| Crystal | Symmetry | System | Theory | Density of states N(E) averaged over approximately EF ± 0.2 eV [states/eV per atom] |
|---|---|---|---|---|
| hcp niobium | - | - | LAK | 1.416 |
| La₂PtTiS₆ | Fm-3m | lattice fixed to that of La₂NiTiS₆ | DFT (PBEsol) | 0.453 |